Calculated properties

Crystal; Space group; Method; Permittivity at 633 nm (ε1); Permittivity at 633 nm (ε2)
Ir5 Nb1 Zr6; Cmmm; r2SCAN meta-GGA; -4.0; 26
In1 Pd5 Zn4; P4/mmm; r2SCAN meta-GGA; -8.3; 7.0
Th2Zn17-type Sm2Zn17; -; r2SCAN meta-GGA; 1.8; 29
Ag3 Se4 Si1; I-42m; r²SCAN+rVV10; 4.0; 0.88
Mn1 Ni1 Ta4; I422; r2SCAN meta-GGA; -2.5; 27
Al1 Pd1 Zr1; P-62m; r2SCAN meta-GGA; 1.2; 29
Al4 Ge2 La3; C2/m; r2SCAN meta-GGA; -0.65; 17
Al1 Ga1 Rh2; P4/mmm; r2SCAN meta-GGA; 2.6; 14